{"formula": "gas-phase reaction WF6 + SiH3OH → W(OSiH3)F5 + HF", "case": "second reactant: a molecular model of a lone silanol, in its smallest model; surface modeled: silica", "xc": "ωB97M-V//ωB97X-D3(BJ)", "remark": "not checked against measurements", "heat of reaction ΔH at 298 K [kJ/mol]": -13.0, "reaction free energy ΔG at 100 °C and 1 bar [kJ/mol]": -17.7, "reaction free energy ΔG at 200 °C and 1 bar [kJ/mol]": -18.0, "reaction free energy ΔG at 300 °C and 1 bar [kJ/mol]": -18.3, "reaction free energy ΔG at 400 °C and 1 bar [kJ/mol]": -18.6}
{"formula": "the gas-phase reaction Ta(NEtMe)5 → Ta(NHMe)(NEtMe)4 + C2H4", "xc": "ωB97M-V//PBE0-D3(BJ)", "remark": "not checked against measurements", "heat of reaction at 298 K (ΔH, negative if exothermic) [kJ/mol]": 71.7, "reaction Gibbs free energy at 298 K and 1 bar [kJ/mol]": 16, "reaction Gibbs free energy at 500 K and 1 bar [kJ/mol]": -21, "reaction Gibbs free energy at 700 K and 1 bar [kJ/mol]": -57}
{"formula": "the gas-phase reaction SiF3CH3 → SiF3CH2 + H", "xc": "r2SCAN-D4//PBE0-D3(BJ)", "remark": "not checked against measurements", "ΔH_rxn at 298 K [kJ/mol]": 413.5}
{"formula": "the gas-phase reaction Ir(EtCp)(cod) → Ir(EtCp) + cod", "case": "cod: 1,5-cyclooctadiene", "xc": "r2SCAN-D4//PBE0-D3(BJ)", "remark": "not checked against measurements", "ΔH_rxn at 298 K [kJ/mol]": 491.8}
{"formula": "bimolecular gas-phase abstraction step CH3 + WOCl4 → CH3Cl + WOCl3", "xc": "r2SCAN-D4//ωB97X-D3(BJ)", "remark": "the same calculation in ωB97M-V missed its lab check on transition metals' reaction enthalpies; strong spin-orbit coupling is left out", "heat of reaction ΔH at 298 K [kJ/mol]": -28.6}
{"formula": "gas-phase reaction Si(CH3)3(N(CH3)2) + Si(NH2)4 → Si(CH3)3(NH2) + Si(NH2)3(N(CH3)2)", "case": "second reactant: a molecular model of an amino group; surface modeled: silicon nitride", "xc": "CCSD(T)//ωB97X-D3(BJ)", "remark": "not checked against measurements", "heat of reaction ΔH at 298 K [kJ/mol]": 3.0}
{"formula": "gas-phase reaction Sn(iPr)(NMe2)3 + HF → SnF(NMe2)3 + C3H8", "xc": "r2SCAN-D4//PBE0-D3(BJ)", "remark": "not checked against measurements", "heat of reaction at 298 K (ΔH, negative if exothermic) [kJ/mol]": -97.3}
{"formula": "gas-phase protolysis RhCp(CO)2 + HCl → RhCl(CO)2 + CpH", "xc": "PW6B95-D3(BJ)//ωB97X-D3(BJ)", "remark": "the same calculation in ωB97M-V missed its lab check on transition metals' reaction enthalpies", "heat of reaction ΔH at 298 K [kJ/mol]": 99.8}
{"formula": "metathesis reaction WOCl4 + Zn(C2H5)2 → WO(C2H5)Cl3 + Zn(C2H5)Cl in the gas phase", "xc": "PBE0-D3(BJ)//ωB97X-D3(BJ)", "remark": "not checked against measurements", "heat of reaction ΔH at 298 K [kJ/mol]": -73.6}
{"formula": "gas-phase insertion reaction of SiCl2 with WOCl4 giving WO(SiCl3)Cl3", "xc": "r2SCAN-D4//ωB97X-D3(BJ)", "remark": "the same calculation in ωB97M-V missed its lab check on transition metals' reaction enthalpies", "heat of reaction ΔH at 298 K [kJ/mol]": -163.7}
{"formula": "metathesis reaction MoF6 + Si2H6 → MoHF5 + SiH3SiH2F in the gas phase", "xc": "PBE0-D3(BJ)//ωB97X-D3(BJ)", "remark": "not checked against measurements", "heat of reaction ΔH at 298 K [kJ/mol]": 4.2}
{"formula": "metathesis reaction AlF3 + Al(CH3)2Cl → AlClF2 + Al(CH3)2F in the gas phase", "xc": "r2SCAN-D4//ωB97X-D3(BJ)", "remark": "not checked against measurements", "heat of reaction ΔH at 298 K [kJ/mol]": -0.6}
{"formula": "the gas-phase silylation TiBr4 + Si2H6 → Ti(SiH3)Br3 + SiH3Br", "xc": "r2SCAN-D4//ωB97X-D3(BJ)", "remark": "not checked against measurements", "heat of reaction ΔH at 298 K [kJ/mol]": 91.8}
{"formula": "gas-phase reaction SiH3(SH) → SiH2 + H2S", "xc": "ωB97M(2)//PBE0-D3(BJ)", "remark": "not checked against measurements", "heat of reaction at 298 K (ΔH, negative if exothermic) [kJ/mol]": 275.3}
{"formula": "the gas-phase reaction VI4 + H2O → VI3(OH) + HI", "xc": "ωB97M-V//PBE0-D3(BJ)", "remark": "not checked against measurements", "heat of reaction at 298 K (ΔH, negative if exothermic) [kJ/mol]": -1.3, "reaction Gibbs free energy at 298 K and 1 bar [kJ/mol]": -7, "reaction Gibbs free energy at 500 K and 1 bar [kJ/mol]": -13, "reaction Gibbs free energy at 700 K and 1 bar [kJ/mol]": -20}
{"formula": "gas-phase reaction WO2Cl2 + H2 → WO2HCl + HCl", "xc": "CCSD(T)//PBE0-D3(BJ)", "remark": "not checked against measurements", "heat of reaction at 298 K (ΔH, negative if exothermic) [kJ/mol]": 115.8}
{"formula": "gas-phase reaction Al(EtCp)(CH3)2 → Al(cyclo[C(CH2CH2)CHCHCHCH])(CH3) + CH4", "xc": "optB88-vdW//PBE0-D3(BJ)", "remark": "not checked against measurements", "ΔH_rxn at 298 K [kJ/mol]": 55.3}
{"formula": "gas-phase reaction RuO4 + SiH(OSiH3)3 → RuH(O)3(OSi(OSiH3)3)", "case": "second reactant: a molecular model of a hydride; surface modeled: silica", "xc": "ωB97M-V//ωB97X-D3(BJ)", "remark": "not checked against measurements; a species has a lower, rearranged form", "heat of reaction ΔH at 298 K [kJ/mol]": -61.2, "reaction free energy ΔG at 100 °C and 1 bar [kJ/mol]": -4.0, "reaction free energy ΔG at 200 °C and 1 bar [kJ/mol]": 12.2, "reaction free energy ΔG at 300 °C and 1 bar [kJ/mol]": 28.3, "reaction free energy ΔG at 400 °C and 1 bar [kJ/mol]": 44.3}
{"formula": "gas-phase reaction AlHF2 → AlF2 + H", "xc": "r2SCAN+rVV10//PBE0-D3(BJ)", "remark": "not checked against measurements", "ΔH_rxn at 298 K [kJ/mol]": 341.0}
{"formula": "the gas-phase insertion NbBr5 + SiF2 → Nb(SiBrF2)Br4", "xc": "PW6B95-D3(BJ)//ωB97X-D3(BJ)", "remark": "the same calculation in ωB97M-V missed its lab check on transition metals' reaction enthalpies", "heat of reaction ΔH at 298 K [kJ/mol]": -137.2}
{"formula": "gas-phase reaction Ir(C2H4)2Cp → Ir(C2H4)Cp + C2H4", "xc": "ωB97M(2)//PBE0-D3(BJ)", "remark": "not checked against measurements", "ΔH_rxn at 298 K [kJ/mol]": 217.5}
{"formula": "the gas-phase reaction Al(Me-amd)(CH3)2 → Al(Me-amd)(CH3) + CH3", "case": "Me-amd: N,N'-dimethylacetamidinate", "xc": "rev-vdW-DF2//PBE0-D3(BJ)", "remark": "not checked against measurements", "ΔH_rxn at 298 K [kJ/mol]": 337.3}
{"formula": "the gas-phase reaction CH3C(CH2)OH → CH3CCH + H2O", "xc": "optB88-vdW//PBE0-D3(BJ)", "remark": "not checked against measurements", "ΔH_rxn at 298 K [kJ/mol]": 127.9}
{"formula": "gas-phase reaction Al(iPr-amd)I2 → Al(iPr-amd)I + I", "case": "iPr-amd: N,N'-diisopropylacetamidinate", "xc": "r2SCAN+rVV10//PBE0-D3(BJ)", "remark": "not checked against measurements", "ΔH_rxn at 298 K [kJ/mol]": 352.1}
{"formula": "gas-phase reaction InMe2Et → InHMe2 + C2H4", "xc": "ωB97M(2)//PBE0-D3(BJ)", "remark": "not checked against measurements", "heat of reaction at 298 K (ΔH, negative if exothermic) [kJ/mol]": 100.3}
{"formula": "gas-phase reaction BiH2I → BiH + HI", "xc": "CCSD(T)//PBE0-D3(BJ)", "remark": "not checked against measurements; spin-orbit coupling is treated only roughly", "heat of reaction at 298 K (ΔH, negative if exothermic) [kJ/mol]": 101.2}
{"formula": "metathesis reaction IrF6 + Si2H6 → IrHF5 + SiH3SiH2F in the gas phase", "xc": "PBE0-D3(BJ)//ωB97X-D3(BJ)", "remark": "not checked against measurements; strong spin-orbit coupling is left out", "heat of reaction ΔH at 298 K [kJ/mol]": -122.2}
{"formula": "gas-phase reaction WF6 + cyclo[CH2SiH2CH2SiH2] → W(CH2SiH2CH2SiH2F)F5", "case": "second reactant: a molecular model of a carbosilane ring of two Si; surface modeled: a low-k organosilicate", "xc": "PBE0-D3(BJ)//ωB97X-D3(BJ)", "remark": "not checked against measurements", "heat of reaction ΔH at 298 K [kJ/mol]": -63.5}
{"formula": "gas-phase reaction HfCl3(OEt) → HfCl3(OH) + C2H4", "xc": "PBE0-D3(BJ)", "remark": "not checked against measurements", "heat of reaction at 298 K (ΔH, negative if exothermic) [kJ/mol]": 84.3, "reaction entropy change at 298 K, 1 bar [J/(mol K)]": 156}
{"formula": "gas-phase reaction Al(CH2CHCH2)I2 → Al(CH2CHCH2)I + I", "xc": "ωB97M-V//PBE0-D3(BJ)", "remark": "not checked against measurements", "ΔH_rxn at 298 K [kJ/mol]": 321.9}
{"formula": "gas-phase reaction TiMe4 + NH3 → TiMe3(NH2) + CH4", "xc": "ωB97M(2)//PBE0-D3(BJ)", "remark": "not checked against measurements", "heat of reaction at 298 K (ΔH, negative if exothermic) [kJ/mol]": -115.6}
{"formula": "gas-phase reaction CH3CH2SH + SiH(OSiH3)3 → H2 + Si(OSiH3)3(SCH2CH3)", "case": "second reactant: a molecular model of a hydride; surface modeled: silica", "xc": "PBE0-D3(BJ)//ωB97X-D3(BJ)", "remark": "not checked against measurements", "heat of reaction ΔH at 298 K [kJ/mol]": -56.7}